When the vacancy–tungsten complex (v(Ga)–W(In)) in InGaZnO₄ (IGZO) (P2/m) (cations ordered, In site, first shell of 6 O with mean distance 2.19 Å, m_tot = 0 μB at q = 0 and 1 μB at q = -1, metastable (not lowest-energy) state at q = 0) is calculated with HSE06 + one-dimensional multiphonon theory (remark: the same atoms are lower as another defect; such values missed their lab check badly, and real capture can be far faster), the direct multiphonon capture cross-section at 300 K (electron capture at charge 0) is 3e-18 cm², the direct multiphonon capture cross-section at 150 K (electron capture at charge 0) is 6.9e-21 cm², the direct multiphonon capture cross-section at 450 K (electron capture at charge 0) is 2.8e-17 cm², the direct multiphonon capture coefficient at 300 K (electron capture at charge 0) is 7e-11 cm³/s and the activation energy of the capture cross-section near 300 K (electron capture at charge 0) is 0.17 eV.
When the zirconium–zirconium complex (Zr(Hf)–Zr(Hf)) in m-hafnium oxide (M_tot = 0 μ_B at q = 0, M_tot = 1 μ_B at q = -1) is calculated with DD-r2SCAN + one-dimensional multiphonon theory with HSE06 coupling (remark: from an extrapolated curve; near or past the s-wave limit, so it only shows fast capture; such values missed their lab check badly, and real capture can be far faster), the direct multiphonon capture cross-section at 300 K (electron capture at charge 0) is 1.2e-13 cm².
We ran HSE06 + one-dimensional multiphonon theory on the germanium–germanium complex (Ge(Si)–Ge(Si)) in beta-silicon nitride (total magnetization (μB): 1 for q = -1, 0 for q = -2, metastable minimum for q = -1) (remark: it has rearranged away from the named sites; one charge is never the lowest (negative U); from an extrapolated curve; other routes probably dominate; such values missed their lab check badly, and real capture can be far faster) and found that its direct multiphonon capture cross-section at 300 K (hole capture at charge -2) is 1.2e-21 cm², its direct multiphonon capture cross-section at 150 K (hole capture at charge -2) is 4.6e-22 cm², its direct multiphonon capture cross-section at 450 K (hole capture at charge -2) is 4.4e-21 cm², its direct multiphonon capture coefficient at 300 K (hole capture at charge -2) is 1.4e-14 cm³/s and its activation energy of the capture cross-section near 300 K (hole capture at charge -2) is 0.06 eV.
We ran HISS + one-dimensional multiphonon theory with HSE06 coupling on the vacancy–iron complex (v(Ga)–Fe(Ga)) in α-gallium nitride (M_tot = 5 μ_B at q = -1, M_tot = 6 μ_B at q = -2) (remark: may be a broken-symmetry spin state; the spin is unsure; from an extrapolated curve; other routes probably dominate; such values missed their lab check badly, and real capture can be far faster) and found that its direct multiphonon capture cross-section at 300 K (hole capture at charge -2) is 2.4e-22 cm².
When B on Si's site next to Mg on Si's site in 4H-SiC (P63mc) (on the quasi-cubic site of Si and the quasi-cubic site of Si, net spin 2 μB at charge -1 and 1 μB at charge -2) is calculated with r2SCAN + one-dimensional multiphonon theory with HSE06 coupling (remark: the spin is unsure; from an extrapolated curve; other routes probably dominate; such values missed their lab check badly, and real capture can be far faster), the direct multiphonon capture cross-section at 300 K (hole capture at charge -2) is 3.1e-15 cm².
When the hydrogen–vacancy complex (Hᵢ–v(O)) in HfZrO₄ (HZO) (Pc) (O site, 1 Hf + 2 Zr neighbours at a mean 2.11 Å, net moment 0 μB at charge -1 and 1 μB at charge -2, metastable form at charge -1) is calculated with r2SCAN + one-dimensional multiphonon theory with HSE06 coupling (remark: such values missed their lab check badly, and real capture can be far faster), the direct multiphonon capture cross-section at 300 K (electron capture at charge -1) is 3.6e-18 cm².
We ran HSE06 + one-dimensional multiphonon theory on the vacancy–boron complex (v(As)–B(Ga)) in ZB gallium arsenide (total magnetization (μB): 1 for q = 0, 0 for q = -1, metastable minimum for q = 0) (remark: the same atoms are lower as another defect; a lower electronic state was found; the pair isn't bound at some charges; one vibration describes it poorly; such values missed their lab check badly, and real capture can be far faster) and found that its direct multiphonon capture cross-section at 300 K (electron capture at charge 0) is 2.5e-14 cm², its direct multiphonon capture cross-section at 150 K (electron capture at charge 0) is 3.9e-14 cm², its direct multiphonon capture cross-section at 450 K (electron capture at charge 0) is 1.8e-14 cm², its direct multiphonon capture coefficient at 300 K (electron capture at charge 0) is 1.2e-06 cm³/s and its activation energy of the capture cross-section near 300 K (electron capture at charge 0) is -0.02 eV.
When the aluminum–aluminum complex (Al(Si)–Al(Si)) in diamond cubic silicon (M_tot = 1 μ_B at q = -1, M_tot = 0 μ_B at q = -2) is calculated with HSE06 + one-dimensional multiphonon theory (remark: the pair isn't bound at some charges; other routes probably dominate; such values missed their lab check badly, and real capture can be far faster), the direct multiphonon capture cross-section at 300 K (electron capture at charge -1) is 4.6e-21 cm², the direct multiphonon capture cross-section at 150 K (electron capture at charge -1) is 1.9e-21 cm², the direct multiphonon capture cross-section at 450 K (electron capture at charge -1) is 6.3e-21 cm², the direct multiphonon capture coefficient at 300 K (electron capture at charge -1) is 9.5e-14 cm³/s and the activation energy of the capture cross-section near 300 K (electron capture at charge -1) is 0.02 eV.
When a beryllium-on-aluminum substitution in corundum (alumina) (M_tot = 1 μ_B at q = 0, M_tot = 0 μ_B at q = -1) is calculated with HSE06 + one-dimensional multiphonon theory (remark: from an extrapolated curve; near or past the s-wave limit, so it only shows fast capture; such values missed their lab check badly, and real capture can be far faster), the direct multiphonon capture cross-section at 300 K (hole capture at charge -1) is 1.7e-13 cm², the direct multiphonon capture cross-section at 150 K (hole capture at charge -1) is 3.6e-13 cm², the direct multiphonon capture cross-section at 450 K (hole capture at charge -1) is 1.1e-13 cm², the direct multiphonon capture coefficient at 300 K (hole capture at charge -1) is 1.4e-06 cm³/s and the activation energy of the capture cross-section near 300 K (hole capture at charge -1) is -0.03 eV.
We ran DD-r2SCAN + one-dimensional multiphonon theory with HSE06 coupling on a zirconium self-interstitial in m-zirconia (M_tot = 0 μ_B at q = +4, M_tot = 1 μ_B at q = +3) (remark: an unsure charge correction; from an extrapolated curve; other routes probably dominate; such values missed their lab check badly, and real capture can be far faster) and found that its direct multiphonon capture cross-section at 300 K (electron capture at charge +4) is 1.8e-22 cm².
When Mg on Zn's site next to a vacancy of O in wurtzite ZnO (P63mc) (net spin 1 μB at charge +1 and 0 μB at charge 0) is calculated with HSE06 + one-dimensional multiphonon theory (remark: one charge is never the lowest (negative U); the pair isn't bound at some charges; from an extrapolated curve; other routes probably dominate; such values missed their lab check badly, and real capture can be far faster), the direct multiphonon capture cross-section at 300 K (hole capture at charge 0) is 3.5e-19 cm², the direct multiphonon capture cross-section at 150 K (hole capture at charge 0) is 2.2e-19 cm², the direct multiphonon capture cross-section at 450 K (hole capture at charge 0) is 4.2e-19 cm², the direct multiphonon capture coefficient at 300 K (hole capture at charge 0) is 3.1e-12 cm³/s and the activation energy of the capture cross-section near 300 K (hole capture at charge 0) is 0.02 eV.
When an oxygen vacancy defect in tetragonal rutile tin dioxide (M_tot = 1 μ_B at q = +1, M_tot = 0 μ_B at q = 0) is calculated with DD-r2SCAN + one-dimensional multiphonon theory with HSE06 coupling (remark: from an extrapolated curve; near or past the s-wave limit, so it only shows fast capture; such values missed their lab check badly, and real capture can be far faster), the direct multiphonon capture cross-section at 300 K (electron capture at charge +1) is 3.5e-12 cm².
When the vacancy–vacancy complex (v(O)–v(In)) in cubic indium oxide (at the In site with 6 O neighbors (average distance 2.19 Å), spin moment 1 μB in the +2 charge state and 0 μB in the +1 charge state) is calculated with r2SCAN + one-dimensional multiphonon theory with HSE06 coupling (remark: one charge is never the lowest (negative U); a lower electronic state was found; other routes probably dominate; such values missed their lab check badly, and real capture can be far faster), the direct multiphonon capture cross-section at 300 K (electron capture at charge +2) is 2.9e-17 cm².
When a palladium-on-indium substitution in zinc-blende indium phosphide (F4̄3m) (M_tot = 3 μ_B at q = 0, M_tot = 2 μ_B at q = -1) is calculated with HSE06 + one-dimensional multiphonon theory (remark: the spin is unsure; from an extrapolated curve; other routes probably dominate; such values missed their lab check badly, and real capture can be far faster), the direct multiphonon capture cross-section at 300 K (electron capture at charge 0) is 9e-22 cm², the direct multiphonon capture cross-section at 150 K (electron capture at charge 0) is 8.9e-24 cm², the direct multiphonon capture cross-section at 450 K (electron capture at charge 0) is 1.3e-20 cm², the direct multiphonon capture coefficient at 300 K (electron capture at charge 0) is 3.7e-14 cm³/s and the activation energy of the capture cross-section near 300 K (electron capture at charge 0) is 0.18 eV.
When a ruthenium-on-germanium substitution in rutile germanium dioxide (P4₂/mnm) (M_tot = 2 μ_B at q = 0, M_tot = 1 μ_B at q = -1) is calculated with r2SCAN + one-dimensional multiphonon theory with HSE06 coupling (remark: other routes probably dominate; such values missed their lab check badly, and real capture can be far faster), the direct multiphonon capture cross-section at 300 K (electron capture at charge 0) is 3.3e-24 cm².
We ran HSE06 + one-dimensional multiphonon theory on the vacancy–hafnium complex (v(Ga)–Hf(Ga)) in monoclinic gallium oxide (4-fold O-coordinated Ga site (mean distance 1.84 Å) and 4-fold O-coordinated Ga site (mean distance 1.84 Å), total magnetic moment 1 μB for q = -1 and 0 μB for q = -2, metastable configuration for q = -2) (remark: it has rearranged away from the named sites; one charge is never the lowest (negative U); the carrier changes its orbital on the way; the host also self-traps holes; from an extrapolated curve; other routes probably dominate; such values missed their lab check badly, and real capture can be far faster) and found that its direct multiphonon capture cross-section at 300 K (hole capture at charge -2) is 4e-15 cm², its direct multiphonon capture cross-section at 150 K (hole capture at charge -2) is 2.9e-15 cm², its direct multiphonon capture cross-section at 450 K (hole capture at charge -2) is 6.6e-15 cm², its direct multiphonon capture coefficient at 300 K (hole capture at charge -2) is 2.4e-08 cm³/s and its activation energy of the capture cross-section near 300 K (hole capture at charge -2) is 0.03 eV.
When a hafnium-on-yttrium substitution in C-type yttrium oxide (yttrium site having 6 oxygen neighbours, mean distance 2.28 Å, excess of spin-up over spin-down worth 1 μB at charge 0 and 0 μB at charge -1, charge -1 relaxed to a metastable form) is calculated with r2SCAN + one-dimensional multiphonon theory with HSE06 coupling (remark: a lower electronic state was found; one charge would lose its carrier to a band; such values missed their lab check badly, and real capture can be far faster), the direct multiphonon capture cross-section at 300 K (electron capture at charge 0) is 2.9e-18 cm².